Calculated properties

Q: What does VASP (PBEsol with hybrid band edges) give for ZnTe incorporating 32% MgTe and 10^18 phosphorus atoms per cm³, grown at 500 °C with anion share 0.6 under a hydrogen pressure of 10^−1 bar and subsequently heat-treated at 450 °C?
A: The log10 of the hole concentration in cm⁻³ is 17.12 and the supersaturation expressed as a chemical potential difference is 0.414 eV.

Task: estimate the DFT code (r²SCAN) result for the 4H polytype of SiC containing 10^17.7 Al dopant atoms/cm³ after 1300 °C growth in a 10^−3 bar hydrogen ambient with anion share 1 followed by annealing at 1250 °C (remark: hydrogen from H2 or its compound with the anion, whichever gives it the lower chemical potential).
Answer: log10 of the hole concentration in cm⁻³ 17.24, log10 concentration at the solubility limit (at./cm³) 19.57 and supersaturation expressed as a chemical potential difference -1.11 eV

Q: What does HSE06 defect energies in mass-action equilibrium give for a crystal of CuScO2 with magnesium doping of 10^20.07 per cm³, thermally annealed at 775 °C following 1100 °C growth at anion share 0.53 and copper share 1 under hydrogen at 10^−2 bar (remark: hydrogen from H2 or its compound with the anion, whichever gives it the lower chemical potential)?
A: The log10 of the hole concentration in cm⁻³ is 19.18, the log₁₀ of the concentration of compensating charges in cm⁻³ is 17.37 and the supersaturation expressed as a chemical potential difference is -0.0326 eV.

Task: estimate the DFT code (r²SCAN) result for CdTe, doped with 10^16.8 cm⁻³ As, grown at 1000 °C with anion share 0.2.
Answer: log10 of the hole concentration in cm⁻³ 17.68, acceptor level measured from the valence-band edge 0.0518 eV, log10 concentration at the solubility limit (at./cm³) 20.09 and supersaturation expressed as a chemical potential difference -1.33 eV